DFT results

| Crystal | Space group | Case | Functional | Remark | Result |
|---|---|---|---|---|---|
| Pd | Fm-3m, #225 | under uniaxial tension along [110], all other stress components relaxed | r²SCAN | a lower, probably false magnetic state was set aside; run without spin, though a magnetic state lies lower at the highest stress | volume change at 12.5% tensile strain 1.3 % |
| Ir | Fm-3m, #225 | Cl bound to a monovacancy, Cl coordinated by 9 Ir, vacancy formation energy included, Cl referenced to gas-phase Cl2 | r2SCAN+rVV10 on rescaled r2SCAN geometries | not checked against measurements | solution energy E_sol excluding zero-point energy 4.28 eV; energy of dissolution (r2SCAN ZPVE included) 4.31 eV |
| gas-phase reaction ZnHI → ZnI + H | - | - | r2SCAN-D4//PBE0-D3(BJ) | - | bond-breaking enthalpy at 298 K 314.6 kJ mol⁻¹ |
| reaction Ru(C2H5)Cp(CO)2* + O* → Ru(C2H5)(CO)2* + cyclo[CH(O)CHCHCHCH]* on Ru(10-15) | - | - | harmonic transition-state theory on r2SCAN+rVV10//rev-vdW-DF2 | the same calculation in rev-vdW-DF2 missed its lab check on barriers; the saddle is only one stage's, and another may be higher; DFT didn't follow the whole path; the saddle is mainly another motion than the bond's breaking | log₁₀(k1/s⁻¹), forward step, per site with θ = 1 for each adsorbed reactant, T = 200 °C -7.0; log₁₀(k1/s⁻¹), forward step, per site with θ = 1 for each adsorbed reactant, T = 300 °C -3.6; log₁₀(k1/s⁻¹), forward step, per site with θ = 1 for each adsorbed reactant, T = 400 °C -1.2; log₁₀(k_−1/s⁻¹), reverse step, per site with θ = 1 for each reacting adsorbate, T = 300 °C -8.9 |
| Ag | Fm-3m, #225 | isolated [111] nanowire with a diameter of 1.31 nm, made, longitudinal transport at 300 K, 55 atoms per period | PBEsol on rescaled r2SCAN geometries | not checked against measurements; the k-mesh may miscount a channel | ballistic conductance 9.09 G₀; area-normalized ballistic conductance 0.540 ×10¹⁵ S/m²; bulk-normalized ballistic conductance per area 0.613; fraction of bulk conductivity at the same constant scattering time 0.342 |
| InGaZnO4 in a low-density amorphous state at 4.75 g/cm³ | - | In atom (bonded to 5 O; 2.29 Å from the defect) at an O vacancy (charge +2; the missing O was bonded to 1 In, 1 Ga and 1 Zn; nearest metals Zn at 1.7 Å, In at 2.3 Å, Ga at 2.3 Å, Ga at 3.3 Å and Zn at 3.5 Å) | HSE06 on r2SCAN geometries | such values missed their lab check, which had only other elements; a learned potential made the glass | nuclear quadrupole interaction constant C_Q(¹¹⁵In) 315 MHz |
| Chevrel-type CdMo6Se8 | - | relaxed using the r2SCAN functional | LAK | - | a-axis ρ₀λ figure of merit in the constant-mean-free-path approximation 51.6 ×10⁻¹⁶ Ω m²; c-axis ρ₀λ figure of merit in the constant-mean-free-path approximation 41.7 ×10⁻¹⁶ Ω m²; resistivity times electron mean free path (same λ for all states, from the directional mean of the conductivity) 47.8 ×10⁻¹⁶ Ω m² |
| wurtzite GaN co-doped with Zn (4.17% of cation sites) and Ta (2.08% of cation sites) | - | fully relaxed, one Ga45Zn2TaN48 SQS, uniform switching through the layered hexagonal (P6_3/mmc) structure | r2SCAN+rVV10 | - | transition-state volume per cation 22.35 Å^3; transition-state c/a ratio 1.426; calculated band gap Eg (at the transition state) 1.8 eV |
| F on O's site in amorphous In-Zn oxide (In:Zn = 5:1) | - | at an O site originally bonded to Zn at 1.86 Å, Zn at 1.98 Å, In at 2.04 Å | HSE06 (relaxed in HSE06) | a learned potential made the glass; not checked against measurements; one site in one model; the ion has left its site, so it's more like an interstitial near a neutral vacancy; includes a lasting rearrangement of the glass | E_CBM - E(+/−) -0.69 eV |
| amorphous In-Ga-Zn oxide (In:Ga:Zn = 1:1:2) | - | 12 non-hydroxyl O atoms (those within 4 Å of the defect) at interstitial H (charge -1; as a hydroxyl; nearest metals Ga at 2.3 Å, Zn at 2.4 Å, Zn at 2.5 Å, Ga at 2.6 Å and In at 2.8 Å) | r²SCAN | not checked against measurements; a learned potential made the glass; metals trap two of the electrons, and in HSE06 such forms are almost never as stable as charge +1; includes a lasting rearrangement of the glass; without the cell's charged background, about 0.2 eV higher per unit of positive charge | site-averaged initial-state O 1s CLBE shift relative to the same sites without the defect -0.05 eV |
| the gas-phase reaction SnCl4 + H2O → SnCl3(OH) + HCl | - | - | PBE0-D3(BJ) | - | absolute wavenumber of the transition state's imaginary normal mode 540 cm^-1; length of the O-H bond being cleaved at the first-order saddle point 1.322 Å; length of the Sn-Cl bond being cleaved at the first-order saddle point 2.852 Å; dTS(Cl-H), forming bond 1.452 Å; dTS(Sn-O), forming bond 2.022 Å |
| IrSi | Pnma | free-standing 0.83 nm thick (100) film, 9 atomic layers, both faces Si-terminated and cut 1.00 Å above the next Ir layer | PBEsol on rescaled r2SCAN geometries | this method missed its lab check on elements' work functions | WF 5.07 eV |
| N on O's site in amorphous In-Ga-Zn oxide (In:Ga:Zn = 3:2:1) | - | charge -1, as a nitride ion, with N bonded to Ga at 1.86 Å, Ga at 1.95 Å, In at 2.16 Å, In at 2.28 Å | r²SCAN | a learned potential made the glass | harmonic frequency of the defect's highest localized mode with the host clamped 716 cm^-1; AIM charge q(N) of that atom -1.58 e |
| non-crystalline Al2O3 carrying 7.2 OH per nm² of surface | - | C atom (in C2H5; bonded to 3 H and C) of reacted ZnEt2 (split into C2H5Zn (on O) and C2H5 (on Al)), coverage 0.45 × 10¹⁴ cm⁻² | HSE06 ΔSCF on r2SCAN+rVV10 geometries | its lab check passed, but had no case like this; one small patch, and a learned potential made the glass; the surface is metastable, as it has a lower form; other products may be lower | C 1s core ionization energy (relative to the vacuum level of the surface with no adsorbate, calibrated using one experimental peak) 289.49 eV |
| amorphous In-Ga-Zn oxide (In:Ga:Zn = 1:3:6) | - | O atom (bonded to 1 In, 1 Ga and 2 Zn; 2.61 Å from the defect) at an O vacancy holding two H (charge +2; as one H on metal and a hydroxyl; the missing O was bonded to 1 Ga and 3 Zn; nearest metals Ga at 1.8 Å, Zn at 2.1 Å, Zn at 2.3 Å, Zn at 2.8 Å and Zn at 3.3 Å) | r²SCAN | not checked against measurements; a learned potential made the glass; the structure isn't a minimum in HSE06; without the cell's charged background, about 0.2 eV higher per unit of positive charge; with the core hole its sign may differ | ΔEB(O 1s, initial state) with respect to the pristine-film O average 0.45 eV; initial-state chemical shift of the O 1s XPS binding energy from the same atom's defect-free value 0.36 eV |
| addition of H2O to [VO2Cl2]⁻ with loss of H⁺ to form [VO2Cl2(OH)]²⁻ in aqueous media | - | - | PBE0-D3(BJ)/SMD//B3LYP-D4 with 12 explicit outer waters | the same calculation in ωB97M-V/SMD missed its lab check; the method's mean absolute error on like measurements is 2.2 log units | acid ionization constant (pK_a) at 25 °C 6.9 |
| free-standing (010) slab of monoclinic (P21/c) Hf0.5Zr0.5O2 with 6 cation layers | - | Hf and Zr planes interleaved one by one, -3% applied biaxial strain, both faces bare | r2SCAN+rVV10 | not checked against measurements; the k-mesh can miss a band edge | ionisation energy on the higher-vacuum-level side 8.43 eV; E_vac − E_VBM at the surface with the lower E_vac 8.39 eV; E_vac − E_CBM at the surface with the higher vacuum level 4.33 eV; electron affinity χ at the face with the lower vacuum level 4.29 eV; calculated band gap Eg (counting any surface states) 4.1 eV |
| bare W(110) | - | Cl atom (in Cl3MoO; bonded to Mo, and to 2 W of the surface) of the adsorbed product of the step MoOCl4 → MoOCl3* + Cl*, coverage 0.88 per nm² | RPBE ΔSCF on r2SCAN+rVV10 geometries | its lab check passed, but had no case like this; not fully relaxed in its magnetic state; the product may have lower forms | Cl 2p3/2 core-level binding energy relative to EF (calibrated against one experimental peak) 199.22 eV |
| BaCu8As4 | I4/m | r2SCAN structure | LAK | - | a-axis ρ₀λ figure of merit in the constant-mean-free-path approximation 37.7 ×10⁻¹⁶ Ω m²; c-axis ρ₀λ figure of merit in the constant-mean-free-path approximation 12.6 ×10⁻¹⁶ Ω m²; resistivity times electron mean free path (same λ for all states, from the directional mean of the conductivity) 22.7 ×10⁻¹⁶ Ω m² |
| tetragonal (P42/nmc) ZrO2 with La on 12.5% of the cation sites and compensating vacancies on 3.12% of the O sites | - | clamped to the polar phase's (111) plane at 0% biaxial strain, in its own lowest orientation, one quasi-random Zr28La4O62 cell | LDA | not checked against measurements | one third of the trace of the optical dielectric tensor 5.46 |
| amorphous Hf2Si2O5N2 network | - | reaction Hf-N + H2O → Hf-OH + H-N of one molecule with one Hf-N bond, at one Hf–N bond taken as typical, 2.08 Å long and at 106° and 122° to the leaving atom's other bonds, attacked Hf coordinated to 5 O and 2 N, leaving N to 1 Si and 2 Hf | PBE0-D3(BJ) on r2SCAN+rVV10 geometries | barely checked against measurements; a learned potential made the glass; other bonds change too; probably about 0.2 eV too low, to judge by coupled cluster on molecules; the search is unsure in glasses with a metal; includes the molecule's move from another atom, where it may react more easily; the attacked bond doesn't fully break | ETS − E(lowest state of the molecule beside the bond) 1.71 eV |
| bare, unpassivated (001) surface of the C54 polymorph of TiSi2 | - | surface Ti atom (bonded to 8 Si, and to Cl and Mo of the adsorbate; level with the adsorbate-free surface's top heavy atom) beside intact adsorbed MoO2Cl2, coverage 0.64 × 10¹⁴ cm⁻² | PBEsol ΔSCF on r2SCAN+rVV10 geometries | its lab check passed, but had no case like this; the thin slab distorts; the surface is metastable, as it has a lower form; partly dissociated, with a bond stretched by over 18%; at best metastable, as a reacted form is lower | EB(Ti 2p3/2) − EB(substrate Ti 2p3/2) 0.58 eV |
| 4-layer stack of InSe in AbbA BccB AbbA BaaB stacking | - | stacking listed bottom to top, anions in uppercase | r2SCAN+rVV10 | - | a (fixed at the monolayer value) 4.005 Å |
| surface step H2O(ads) → OH(ads) + H(ads) on CsCl-structured RuSi(110) with mixed Ru/Si termination | - | - | harmonic transition-state theory on rev-vdW-DF2 | this method missed its lab check on barriers | lg(k_fwd/s⁻¹) at 200 °C 4.7; lg(k_fwd/s⁻¹) at 300 °C 5.9; lg(k_fwd/s⁻¹) at 400 °C 6.8; log₁₀(k_−1/s⁻¹), reverse step, per site with θ = 1 for each reacting adsorbate, T = 300 °C 3.8; log10 of the fraction of gas-phase collisions with the surface that lead to reaction at 300 °C -5.5 |